Simulation summary

Calculations on Si substituting for Co at the coincidence interface of Si-terminated CoSi2(111) with Si-terminated 3C-SiC(111) (minimum-energy site, 1 antisite/1.10 nm², supercell matching 9:13 surface cells, rotation θ = 13.9°, ε(SiC) = 1.5%, 1.5%) with r²SCAN (remark: an idealized interface, with no sites tried inside the SiC) yield a nearest-neighbour Si-Si distance of the antisite atom of 2.35 Å, a Si antisite Bader charge of -0.70 e and a volume of the Voronoi cell centred on the Si antisite atom of 13.5 Å3.
Calculations on the aqueous cleavage of the Si-C bond of Si(OH)3-CH=CH2 (a cluster model of a low-k film, as made or after a plasma) by acid hydrolysis with H3O⁺ (adduct-free direct pathway, 1 M etchant, 3 added explicit waters) with LC-ωPBE-D3(BJ)/SMD//B3LYP-D4 (remark: this method missed its lab check; probably too high, as the hydronium must stay beside the bond) yield a free energy of activation ΔG_act (25 °C, max. rise from reactants or any prior minimum) of 142.9 kJ mol⁻¹ and a per-bond log10 TST rate (rate in s⁻¹) for 1 M etchant at T = 25 °C of -12.2.
Calculations on a two-atom system of uncharged H and Y in free space (lowest-energy state found, separate α and β spatial orbitals) with scalar-relativistic r2SCAN yield a ⟨S²⟩ at 0.05 Å of 6.00, a ⟨S²⟩ at 0.07 Å of 6.00, a ⟨S²⟩ at 0.1 Å of 6.00, a ⟨S²⟩ at 0.125 Å of 6.00, a ⟨S²⟩ at 0.15 Å of 6.00 and a ⟨S²⟩ at 0.2 Å of 6.00.
With r²SCAN, we obtain for an O atom (bonded to 1 Ga and 3 Zn at 1.85 to 2.01 Å) in amorphous In-Ga-Zn oxide (In:Ga:Zn = 1:1:4) (defect-free, quenched sample 2) (remark: such values missed their lab check; a learned potential made the glass) a ¹⁷O quadrupole coupling C_Q (eQV_zz/h) of 2.11 MHz and a quadrupolar asymmetry parameter ηQ of 0.76.
With rev-vdW-DF2, we obtain for the band of the symmetric N-H stretch of weakly hydrogen-bonded NH2 bonded to Si (4 modes per cell) at the reacting site before the step N-H* + Hf(MeCp)2Me(OMe) → N-Hf(MeCp)2(OMe)* + CH4 on NH₂/NH-terminated β-Si₃N₄(0001) (6.0 NH₂ nm⁻², 6.0 NH nm⁻²) (1.5 nm² supercell) (remark: not checked against measurements) an infrared band strength per cell for out-of-plane polarisation of 0.1 km/mol.
Calculations on HfO₂, polar orthorhombic phase (Pca21) (coherent with the (001) plane of the polar phase at +3% biaxial strain, in its own most stable orientation) with r²SCAN (remark: not checked against measurements) yield a total energy difference with respect to the Pca2_1 ferroelectric film of -23.6 meV per formula unit.
Calculations on gaseous Nb(SH)4 (name: tetrakis(sulfanyl)niobium) with CCSD(T)//ωB97X-D3(BJ) (remark: not checked against measurements) yield an ionization energy without geometry relaxation of 7.71 eV, an IP_ad of 7.27 eV and a vertical EA of 1.54 eV.
Calculations on the CCCH₂CHCHCHCHCH ring adsorbed on Cu(111) with RPBE//rev-vdW-DF2 (remark: the same calculation in rev-vdW-DF2 missed its lab check) yield a reaction energy of formation from gaseous CH₄ and gaseous H₂ of 12.93 eV.
With HSE06-D3(BJ)//r2SCAN+rVV10, we obtain for the etch step (*Ge)(*GeH)2GeH + HF(g) + H2O(g) → (*Ge)(*GeH)2GeF + H2(g) + H2O(g) (HF replacing H, with H2O as the proton's relay) on Ge(110), with one H on each top Ge atom (1.36 nm² cell) (remark: not checked against measurements) an energy of co-adsorption of both molecules prior to reaction (exothermic negative) of -0.65 eV, a net energy change from isolated reactants to isolated products of -0.23 eV, a reaction energy from separated reactants to adsorbed products of -0.59 eV and an E(both gaseous products desorbed) − E(both adsorbed) of 0.35 eV.
Calculations on a vacancy of C next to interstitial H in C (Fd-3m) (charge -2, spin 1/2, about Cs symmetry, nucleus: C with 1 H at 1.10 Å and 3 C at 1.51 to 1.52 Å, 2.71 Å from the atom with the most spin) with r2SCAN on HSE06 geometries yield a Voronoi atomic spin population ρ of -0.002 electrons.
Calculations on an S atom (in C2H5S, which has no bond to the surface; bonded to C) of the adsorbed product of the step OH* + EtSH → SEt* + H2O on hydroxylated MgO(111), with 13.1 bridging OH per nm² (coverage 1.09 per nm²) with PBEsol ΔSCF on r2SCAN+rVV10 geometries (remark: not checked against measurements; the product may have lower forms) yield a S 2p3/2 binding energy minus that of S attached to H and C in gaseous CH3CH2SH of -5.01 eV.
Calculations on Al(CH3)ClF adsorbed on Al-terminated γ-TiAl(110) with detailed balance with unit sticking on RPBE//rev-vdW-DF2 (remark: the same calculation in rev-vdW-DF2 missed its lab check on binding energies) yield a log10 of the rate constant for desorption in s⁻¹ at 200 °C of 6.3, a log10 of the rate constant for desorption in s⁻¹ at 300 °C of 8.2 and a log10 of the rate constant for desorption in s⁻¹ at 400 °C of 9.5.